Computed values

Calculations on a neutral tungsten vacancy in RuWHfC (P6̄m2, no. 187) (32-atom cell, from the pure elements) with PBEsol yield a defect formation energy of 3.94 eV.
Calculations on a neutral Cd-on-Mg antisite (site 3 of 3) in Mg3Cd2HgTe6 (P3m1) (48-atom cell, from the pure elements) with PET-MAD-S 1.6+D3(BJ) (machine-learned potential) yield a defect formation energy of 1.02 eV.
With PBEsol, we obtain for a neutral Zr vacancy in HfZrMoRh (F-43m) (32-atom cell, from the pure elements) a defect formation energy of 4.99 eV.
With optB88-vdW, we obtain for a neutral selenium antisite on the sulfur site (site 2 of 3) in Ge₇S₃SeTe₃ (P1, no. 1) (70-atom cell, from the pure elements) (remark: doubtful: it includes the strain energy of another functional's geometry) a defect formation energy of 0.27 eV.
Calculations on a neutral copper vacancy in CuFrCl₃ (C2/c, no. 15) (30-atom cell, from the pure elements) with PBEsol (remark: doubtful) yield a defect formation energy of 2.10 eV.
With HSE06+D3(BJ), we obtain for a neutral zirconium vacancy (next to 6 Se) in Zr₃Se₂Te₄ (P3̄m1, no. 164) (36-atom cell, from the pure elements) (remark: doubtful: it includes the strain energy of another functional's geometry) a defect formation energy of 8.59 eV.
Calculations on a neutral native lanthanum interstitial in Pt₄La₃Ge₂Si₂ (Immm, no. 71) (33-atom cell, from the pure elements) with SOGGA11 (remark: doubtful: it includes the strain energy of another functional's geometry) yield a defect formation energy of 2.25 eV.
With MACE-MPA-0 (machine-learned potential), we obtain for a neutral arsenic vacancy in ZnYAsO (R3̄m, no. 166) (32-atom cell, from the pure elements) a defect formation energy of 2.09 eV.
With r²SCAN, we obtain for a neutral silicon vacancy in V₄C₂Si (Cmcm, no. 63) (42-atom cell, from the pure elements) a defect formation energy of 1.99 eV.
Calculations on neutral interstitial boron in Cu₂TiGe (P4/mmm, no. 123) (32-atom cell, from the pure elements) with PBEsol yield a defect formation energy of 0.39 eV.
With rMS-RPBEl, we obtain for a neutral tantalum vacancy in NbTa₂B₆ (P3̄1m, no. 162) (27-atom cell, from the pure elements) a defect formation energy of 0.87 eV.
Calculations on a neutral germanium vacancy in Ti₃Zr₃Ge₂Si (P31m, no. 157) (27-atom cell, from the pure elements) with HSE06 (remark: doubtful: it includes the strain energy of another functional's geometry) yield a defect formation energy of 4.41 eV.
Calculations on a neutral barium vacancy (site 1 of 3) in SnAg₂Ba₅ (Fmmm, no. 69) (32-atom cell, from the pure elements) with LDA (remark: doubtful: it includes the strain energy of another functional's geometry) yield a defect formation energy of 1.59 eV.
Calculations on a neutral zirconium antisite on the hafnium site in Cr₄ZrHf (F4̄3m, no. 216) (24-atom cell, from the pure elements) with LDA (remark: doubtful: it includes the strain energy of another functional's geometry) yield a defect formation energy of 0.18 eV.
With LDA, we obtain for a neutral Mg-on-Ga antisite in MgAu8Ga2 (P-1) (33-atom cell, from the pure elements) (remark: doubtful: it includes the strain energy of another functional's geometry) a defect formation energy of -1.13 eV.
Calculations on a neutral rhodium antisite on the gold site (next to 2 Au and 6 Bi) in Bi₄Au₂Rh (C2/m, no. 12) (28-atom cell, from the pure elements) with optB88-vdW (remark: doubtful: it includes the strain energy of another functional's geometry) yield a defect formation energy of -0.06 eV.
With PET-OMAD-S (machine-learned potential), we obtain for a neutral zinc vacancy in Zn₂Ag₇Ca₃ (C2/m, no. 12) (36-atom cell, from the pure elements) a defect formation energy of 0.83 eV.
With N12, we obtain for a neutral molybdenum vacancy (site 3 of 3) in CoMo₅Ta₆ (Immm, no. 71) (24-atom cell, from the pure elements) (remark: doubtful: it includes the strain energy of another functional's geometry) a defect formation energy of 3.13 eV.
Calculations on a neutral Nb vacancy (next to 12 Nb and 2 Ru) in Nb4Ru (P-1) (35-atom cell, Ru-rich) with vdW-DF2 (remark: doubtful: it includes the strain energy of another functional's geometry) yield a defect formation energy of 1.97 eV.
Calculations on a neutral iron antisite on the platinum site (site 1 of 2) in Pt₃Fe₂ (Fdd2, no. 43) (30-atom cell, Pt-rich) with r²SCAN yield a defect formation energy of 0.95 eV.
Calculations on a neutral selenium vacancy in a sheet of Sn₃S₄Se₂ (27-atom cell, from the pure elements) with rSCAN (remark: doubtful: it includes the strain energy of another functional's geometry) yield a defect formation energy of 1.70 eV.
With r2SCAN+rVV10, we obtain for a neutral lithium vacancy in CrLiRbO₄ (P31c, no. 159) (42-atom cell, from the pure elements) (remark: doubtful: it includes the strain energy of another functional's geometry) a defect formation energy of 5.86 eV.
Calculations on a neutral tellurium antisite on the sulfur site in SnPb₂S₂Te (P3̄m1, no. 164) (24-atom cell, from the pure elements) with LDA (remark: doubtful: it includes the strain energy of another functional's geometry) yield a defect formation energy of 0.31 eV.
Calculations on a neutral Al-on-W antisite (next to 12 Al) in TiW2Al5 (P4/mmm) (32-atom cell, from the pure elements) with r²SCAN yield a defect formation energy of 0.45 eV.
With PET-OMat-S (machine-learned potential), we obtain for a neutral aluminum vacancy in Al₂FeMn (Fm3̄m, no. 225) (32-atom cell, from the pure elements) a defect formation energy of 2.12 eV.
With HSE06, we obtain for a neutral O vacancy (site 3 of 3) in GeSi4O10 (F222) (30-atom cell, from the pure elements) (remark: doubtful: two programs disagree under PBEsol) a defect formation energy of 5.81 eV.
Calculations on a neutral selenium vacancy (site 2 of 3) in Ga₂ZnSSe₃ (P1, no. 1) (35-atom cell, from the pure elements) with HSE06 (remark: doubtful: it includes the strain energy of another functional's geometry) yield a defect formation energy of 2.71 eV.
Calculations on a neutral C interstitial in Mg8ScPt6 (R-3) (30-atom cell, from the pure elements) with PBEsol yield a defect formation energy of 2.61 eV.
Calculations on a neutral selenium antisite on the sulfur site (site 2 of 5) in W₃TaS₅Se₃ (P1, no. 1) (24-atom cell, from the pure elements) with N12 (remark: doubtful: it includes the strain energy of another functional's geometry) yield a defect formation energy of 0.38 eV.
Calculations on a neutral carbon vacancy (site 4 of 5) in WTaTi₃C₅ (R3m, no. 160) (40-atom cell, from the pure elements) with PBEsol yield a defect formation energy of -0.04 eV.
Calculations on a neutral S-on-Se antisite in Ge4S2SeTe (R3m) (32-atom cell, from the pure elements) with LDA (remark: doubtful: it includes the strain energy of another functional's geometry) yield a defect formation energy of -0.08 eV.
With PET-OMat-S (machine-learned potential), we obtain for a neutral In-on-Hg antisite (11-fold site) in Ba3Hg10In (C2/m) (28-atom cell, from the pure elements) a defect formation energy of -0.09 eV.